Calculated properties

tetragonal MgGa₂SiAs₄ (I-42m, No. 121), start: r²SCAN, carriers: electrons by G0W0 from r2SCAN, with spin-orbit coupling where it matters, at 300 K -> density-of-states mass of the electrons by G0W0 0.16 mₑ